Computed values

PBE run on AlGaIn2P4 (Cm) finished: mean distance d_avg of the 4 nearest atoms from the P site = 2.483 angstrom
PBE run on In2Ga3P5 (C2) finished: mean distance d_avg of the 4 nearest atoms from the P site = 2.464 angstrom